Computed values

TiRhPdZn in F-43m, cubic by r²SCAN -> per-atom electron population of the occupied Ti(3d) states 2.8, DOS-weighted average of E − E_F over occupied Ti 3d states -2.71 eV, per-atom electron population of the occupied Rh(4d) states 8.5, DOS-weighted average of E − E_F over occupied Rh 4d states -3.00 eV, per-atom electron population of the occupied Pd(4d) states 9.3, DOS-weighted average of E − E_F over occupied Pd 4d states -4.09 eV
Mn4GaC2 in Cmcm, orthorhombic by r²SCAN -> per-atom electron population of the occupied C(2p) states 3.4, DOS-weighted average of E − E_F over occupied C 2p states -4.95 eV
La5Sn13 in Immm, orthorhombic by r²SCAN -> per-atom electron population of the occupied La(5d) states 2.3, DOS-weighted average of E − E_F over occupied La 5d states -2.08 eV, per-atom electron population of the occupied La(4f) states 0.1, DOS-weighted average of E − E_F over occupied La 4f states -1.37 eV, per-atom electron population of the occupied Sn(5s) states 1.4, DOS-weighted average of E − E_F over occupied Sn 5s states -6.97 eV
Na2TlGaSe4 in I-42m, tetragonal by r2SCAN+rVV10 -> per-atom electron population of the occupied Se(4p) states 4.7, mean energy of the filled selenium 4p states measured from the valence band edge -1.80 eV
Sc2Pd9In in P4/mmm, tetragonal by r²SCAN -> per-atom electron population of the occupied Sc(3d) states 1.7, DOS-weighted average of E − E_F over occupied Sc 3d states -2.53 eV, per-atom electron population of the occupied Pd(4d) states 9.3, DOS-weighted average of E − E_F over occupied Pd 4d states -2.63 eV, per-atom electron population of the occupied In(5s) states 1.2, DOS-weighted average of E − E_F over occupied In 5s states -5.57 eV
C11H11BrN2O2S in P-1, triclinic by r2SCAN+rVV10 -> per-atom electron population of the occupied N(2p) states 3.8, mean energy of the filled nitrogen 2p states measured from the valence band edge -5.33 eV, per-atom electron population of the occupied S(3p) states 3.8, mean energy of the filled sulfur 3p states measured from the valence band edge -4.22 eV, per-atom electron population of the occupied Br(4p) states 5.0, mean energy of the filled bromine 4p states measured from the valence band edge -3.56 eV
Na2TlInF6 in R3, rhombohedral by r²SCAN -> per-atom electron population of the occupied In(5p) states 0.6, mean energy of the filled indium 5p states measured from the valence band edge -3.56 eV, per-atom electron population of the occupied F(2p) states 5.6, mean energy of the filled fluorine 2p states measured from the valence band edge -2.56 eV
Rb2K3TlF6 in C2/m by r²SCAN -> per-atom electron population of the occupied Tl(6p) states 0.5, mean energy of the filled thallium 6p states measured from the valence band edge -2.33 eV, per-atom electron population of the occupied F(2p) states 5.8, mean energy of the filled fluorine 2p states measured from the valence band edge -1.75 eV
La3Ag2Sn in Cmmm, orthorhombic by r²SCAN -> per-atom electron population of the occupied La(5d) states 2.2, DOS-weighted average of E − E_F over occupied La 5d states -1.76 eV, per-atom electron population of the occupied La(4f) states 0.1, DOS-weighted average of E − E_F over occupied La 4f states -1.34 eV, per-atom electron population of the occupied Ag(4d) states 9.8, DOS-weighted average of E − E_F over occupied Ag 4d states -4.94 eV
TmAgGe in P-62m, hexagonal by r²SCAN -> per-atom electron population of the occupied Ge(4p) states 3.4, DOS-weighted average of E − E_F over occupied Ge 4p states -2.83 eV
MgAlIO6 in P-31c, trigonal by r²SCAN -> per-atom electron population of the occupied Al(3p) states 0.7, mean energy of the filled aluminum 3p states measured from the valence band edge -3.98 eV, per-atom electron population of the occupied I(5p) states 1.4, mean energy of the filled iodine 5p states measured from the valence band edge -6.12 eV, per-atom electron population of the occupied O(2p) states 5.1, mean energy of the filled oxygen 2p states measured from the valence band edge -2.42 eV
Ba4HfS6 in R-3c, rhombohedral by r2SCAN+rVV10 -> per-atom electron population of the occupied Ba(5p) states 6.0, mean energy of the filled barium 5p states measured from the valence band edge -11.89 eV, per-atom electron population of the occupied Hf(5d) states 2.6, per-atom electron population of the occupied S(3p) states 5.2, mean energy of the filled sulfur 3p states measured from the valence band edge -1.50 eV
AmTiSbO6 in P312, trigonal by r²SCAN -> per-atom electron population of the occupied Am(6d) states 1.0, mean energy of the filled americium 6d states measured from the valence band edge -4.60 eV, per-atom electron population of the occupied Am(5f) states 6.2, mean energy of the filled americium 5f states measured from the valence band edge -0.67 eV, per-atom electron population of the occupied Ti(3d) states 1.9, mean energy of the filled titanium 3d states measured from the valence band edge -4.77 eV
SrAu9Al2 in I41/amd, tetragonal by r²SCAN -> per-atom electron population of the occupied Au(5d) states 9.7, DOS-weighted average of E − E_F over occupied Au 5d states -4.80 eV, per-atom electron population of the occupied Al(3p) states 2.6, DOS-weighted average of E − E_F over occupied Al 3p states -4.33 eV
Cs4Y3NpTe8 in R-3m by r2SCAN+rVV10 -> per-atom electron population of the occupied Te(5s) states 1.7, mean energy of the filled tellurium 5s states measured from the valence band edge -10.72 eV, per-atom electron population of the occupied Te(5p) states 4.8, mean energy of the filled tellurium 5p states measured from the valence band edge -2.18 eV
NbZn7 in Fm-3m, cubic by r²SCAN -> per-atom electron population of the occupied Nb(4d) states 5.5, DOS-weighted average of E − E_F over occupied Nb 4d states -1.48 eV, per-atom electron population of the occupied Zn(3d) states 10, DOS-weighted average of E − E_F over occupied Zn 3d states -7.33 eV